DFT results

compound & space group & case & functional & result \\
\hline
Fe3Ni & P4/mmm, #123 & - & r2SCAN & magnetic moment 2.32 μB per atom \\
Cu2Al2Te3S & C2, #5 & - & r2SCAN & bulk modulus 62 GPa \\
Mg2Ge3O8 & P63mc, #186 & - & HSE06 & formation energy -2.05 eV per atom \\
Ni2O(PO4) & I41/amd, #141 & (001) slab & RPBE & adsorption energy of H by RPBE -1.38 eV \\